Pb4 S1 Se1 Te2 [C2/m]
functional: r²SCAN
mixing enthalpy with respect to R$\bar{3}$m Pb$_4$SSe$_3$ and R$\bar{3}$m Pb$_4$STe$_3$: 3.970 meV per atom